Simulation summary

ωB97X-D3(BJ) gives the product complex of the gas-phase reaction RuCp2 + Si(NH2)4 → Ru(NHSi(NH2)3)Cp + CpH (singlet; second reactant: a molecular model of an amino group; surface modeled: silicon nitride) a length of the Ru–C bond that is cleaved in the reaction of 2.14 Å, a MBO of the Ru–C bond that breaks in the reaction of 1.41, a length of the H–N bond that is cleaved in the reaction of 2.37 Å, a MBO of the H–N bond that breaks in the reaction of 0.00, a separation of the ruthenium and nitrogen atoms between which the reaction forms a bond of 2.10 Å and a Mayer bond order (MBO) of the Ru–N bond created during the reaction of 0.60. ωB97X-D3(BJ) gives an intermediate of the gas-phase reaction Ru(C2H5)Cp(CO)2 + B(OH)(OSiH3)2 → Ru(OB(OSiH3)2)Cp(CO)2 + C2H6 (singlet, whose only reacting bonds are the old Ru-C and the new H-C; second reactant: a molecular model of boron's hydroxyl; surface modeled: silica) a length of the Ru–C bond that is cleaved in the reaction of 2.56 Å, a MBO of the Ru–C bond that breaks in the reaction of 0.34, a length of the H–O bond that is cleaved in the reaction of 2.04 Å, a MBO of the H–O bond that breaks in the reaction of 0.05, a separation of the ruthenium and oxygen atoms between which the reaction forms a bond of 3.00 Å and a Mayer bond order (MBO) of the Ru–O bond created during the reaction of 0.03. ωB97X-D3(BJ) gives the gas-phase reaction Ru(C2H5)Cp(CO)2 + cyclo[OSiH2OSiH2] → Ru(OSiH2OSiH2CH2CH3)Cp(CO)2 (second reactant: a molecular model of a siloxane ring of two Si; surface modeled: silica) a Ru···C distance for the cleaved bond in the product of 4.25 Å, a MBO(Ru···C) for the cleaved bond in the product of 0.00, a Ru–O internuclear separation for the product's new bond of 2.06 Å, a Mayer bond order (MBO) of the newly formed Ru–O bond in the product of 0.63, a Si–C internuclear separation for the product's new bond of 1.87 Å and a Mayer bond order (MBO) of the newly formed Si–C bond in the product of 1.07. ωB97X-D3(BJ) predicts that the gas-phase reaction Ru(EtCp)(dmpd) + C6H5OH → Ru(OC6H5)(EtCp) + Hdmpd (second reactant: a molecular model of a phenolic hydroxyl; surface modeled: an oxidised carbon mask, or a resist; Hdmpd: 2,4-dimethyl-1,3-pentadiene, dmpd: 2,4-dimethylpentadienyl) has a distance between the Ru and C atoms of the reacting bond in the first reactant of 2.13 Å, a Mayer bond order in reactant 1 of the Ru–C bond involved in the reaction of 2.96, an atomic charge of Ru in the first reactant from Hirshfeld population analysis of 0.34 e, a reacting H-O bond distance in reactant 2 of 0.96 Å and a Mayer bond order of the reacting H-O bond in the second reactant of 0.96. ωB97X-D3(BJ) gives the transition state of the gas-phase protolysis Ru(C2H5)Cp(CO)2 + HI → RuCpI(CO)2 + C2H6 (via the spin-singlet route) a breaking Ru–C bond length of 2.28 Å, a breaking-bond Ru-C MBO of 0.65, a breaking H–I bond length of 2.03 Å, a breaking-bond H-I MBO of 0.55, a forming Ru–I bond length of 3.71 Å and a MBO(Ru···I) for the bond being formed of 0.08. ωB97X-D3(BJ) gives the transition state of the gas-phase protolysis Ru(EtCp)2 + CH3OH → Ru(CH3O)(EtCp) + EtCpH (singlet path; EtCpH: 1-ethylcyclopentadiene) a breaking Ru–C bond length of 2.30 Å, a breaking-bond Ru-C MBO of 1.18, a breaking H–O bond length of 1.33 Å, a breaking-bond H-O MBO of 0.30, a forming Ru–O bond length of 2.10 Å and a MBO(Ru···O) for the bond being formed of 0.42. ωB97X-D3(BJ) gives the transition state of the gas-phase reaction Ru(C2H5)Cp(CO)2 + HOSiH2OSiH2OH → Ru(OSiH2OSiH2OH)Cp(CO)2 + C2H6 (singlet path, step 2 of 2; second reactant: a molecular model of a pair of neighbouring silanols; surface modeled: silica) a length of the Ru–C bond that is cleaved in the reaction of 2.99 Å, a MBO of the Ru–C bond that breaks in the reaction of 0.18, a length of the H–O bond that is cleaved in the reaction of 2.16 Å, a MBO of the H–O bond that breaks in the reaction of 0.04, a separation of the ruthenium and oxygen atoms between which the reaction forms a bond of 2.99 Å and a Mayer bond order (MBO) of the Ru–O bond created during the reaction of 0.08. ωB97X-D3(BJ) predicts that the product complex of the gas-phase protolysis Ru(EtCp)2 + N2H4 → Ru(NH2NH)(EtCp) + EtCpH (singlet; EtCpH: 1-ethylcyclopentadiene) has a length of the Ru–C bond that is cleaved in the reaction of 2.13 Å, a MBO of the Ru–C bond that breaks in the reaction of 1.41, a length of the H–N bond that is cleaved in the reaction of 2.46 Å, a MBO of the H–N bond that breaks in the reaction of 0.00, a separation of the ruthenium and nitrogen atoms between which the reaction forms a bond of 2.05 Å and a Mayer bond order (MBO) of the Ru–N bond created during the reaction of 1.24. ωB97X-D3(BJ) gives the transition state of the gas-phase protolysis RuCp2 + HCOOH → Ru(HCOO)Cp + CpH (via the spin-singlet route) a breaking Ru–C bond length of 2.19 Å, a breaking-bond Ru-C MBO of 2.11, a breaking H–O bond length of 1.83 Å, a breaking-bond H-O MBO of 0.07, a forming Ru–O bond length of 2.93 Å and a MBO(Ru···O) for the bond being formed of 0.15. ωB97X-D3(BJ) predicts that the gas-phase reaction Ru(C2H5)Cp(CO)2 + Si(OH)(NH2)3 → Ru(OSi(NH2)3)(C2H5)(CO)2 + CpH (second reactant: a molecular model of a silanol on nitride; surface modeled: silicon nitride) has a distance between the Ru and C atoms of the reacting bond in the first reactant of 2.25 Å, a Mayer bond order in reactant 1 of the Ru–C bond involved in the reaction of 1.82, an atomic charge of Ru in the first reactant from Hirshfeld population analysis of 0.33 e, a reacting H-O bond distance in reactant 2 of 0.96 Å and a Mayer bond order of the reacting H-O bond in the second reactant of 0.94. ωB97X-D3(BJ) gives the gas-phase reaction RuCp2 + Si(NH2)4 → Ru(NHSi(NH2)3)Cp + CpH (second reactant: a molecular model of an amino group; surface modeled: silicon nitride) a distance between the Ru and C atoms of the reacting bond in the first reactant of 2.17 Å, a Mayer bond order in reactant 1 of the Ru–C bond involved in the reaction of 2.44, an atomic charge of Ru in the first reactant from Hirshfeld population analysis of 0.30 e, a reacting H-N bond distance in reactant 2 of 1.01 Å and a Mayer bond order of the reacting H-N bond in the second reactant of 0.95. ωB97X-D3(BJ) gives the gas-phase ligand exchange Ru(C2H5)Cp(CO)2 + AlCl3 → Ru(C2H5)Cl(CO)2 + AlCpCl2 a distance between the Ru and C atoms of the reacting bond in the first reactant of 2.25 Å, a Mayer bond order in reactant 1 of the Ru–C bond involved in the reaction of 1.82, an atomic charge of Ru in the first reactant from Hirshfeld population analysis of 0.33 e, a reacting Al-Cl bond distance in reactant 2 of 2.07 Å, a Mayer bond order of the reacting Al-Cl bond in the second reactant of 1.27 and a Hirshfeld charge of the aluminum atom in the second reactant of 0.54 e. ωB97X-D3(BJ) gives the transition state of the gas-phase ligand exchange Ru(C2H5)Cp(CO)2 + Si2H6 → RuHCp(CO)2 + CH3CH2SiH2SiH3 (via the spin-singlet route) a breaking Ru–C bond length of 2.31 Å, a breaking-bond Ru-C MBO of 0.41, a breaking Si–H bond length of 2.05 Å, a breaking-bond Si-H MBO of 0.18, a forming Ru–H bond length of 1.56 Å and a MBO(Ru···H) for the bond being formed of 0.74. ωB97X-D3(BJ) predicts that the transition state of the gas-phase reaction Ru(EtCp)2 + C6H5OH → Ru(OC6H5)(EtCp) + EtCpH (singlet path; second reactant: a molecular model of a phenolic hydroxyl; surface modeled: an oxidised carbon mask, or a resist; EtCpH: 1-ethylcyclopentadiene) has a breaking Ru–C bond length of 2.32 Å, a breaking-bond Ru-C MBO of 1.09, a breaking H–O bond length of 1.28 Å, a breaking-bond H-O MBO of 0.34, a forming Ru–O bond length of 2.12 Å and a MBO(Ru···O) for the bond being formed of 0.35. ωB97X-D3(BJ) predicts that the transition state of the gas-phase reaction Ru(C2H5)Cp(CO)2 + cyclo[OSiH2OSiH2] → Ru(OSiH2OSiH2CH2CH3)Cp(CO)2 (singlet path; second reactant: a molecular model of a siloxane ring of two Si; surface modeled: silica) has a breaking Ru–C bond length of 3.04 Å, a breaking-bond Ru-C MBO of 0.09, a breaking Si–O bond length of 1.80 Å, a breaking-bond Si-O MBO of 0.76, a forming Ru–O bond length of 2.72 Å and a MBO(Ru···O) for the bond being formed of 0.14. ωB97X-D3(BJ) gives the transition state of the gas-phase ligand exchange Ru(EtCp)2 + Al(CH3)3 → Ru(EtCp)(CH3) + Al(EtCp)(CH3)2 (step 1 of 2 on the singlet surface) a length of the Ru–C bond that is cleaved in the reaction of 2.22 Å, a MBO of the Ru–C bond that breaks in the reaction of 1.27, a length of the Al–C bond that is cleaved in the reaction of 2.00 Å, a MBO of the Al–C bond that breaks in the reaction of 0.89, a separation of the ruthenium and carbon atoms between which the reaction forms a bond of 2.63 Å and a Mayer bond order (MBO) of the Ru–C bond created during the reaction of 0.24.